- KY(TeO<sub>3</sub>)<sub>2</sub> (Pnma, No. 62): r²SCAN lattice thermal conductivity along a at 300 K by the Boltzmann equation in r2SCAN 0.70 W/(m K), lattice thermal conductivity along b at 300 K by the Boltzmann equation in r2SCAN 1.34 W/(m K), lattice thermal conductivity along c at 300 K by the Boltzmann equation in r2SCAN 0.61 W/(m K), free path beyond which half of the heat is carried at 300 K by the Boltzmann equation in r2SCAN 4.6 nm, mean lattice thermal conductivity with one isotope of each element at 300 K by the Boltzmann equation in r2SCAN 0.90 W/(m K), share of the heat-carrying phonons' scattering that is by four-phonon collisions at 300 K by the Boltzmann equation in r2SCAN 26.9 %